Computed values

With r2SCAN, we obtain for Ga3BP4 (Amm2) a formation energy per atom of -0.25 eV per atom. Calculations on ordered GeSe0.5Te0.5 (R3m, no. 160) with PBEsol yield a formation energy per atom of -0.17 eV per atom.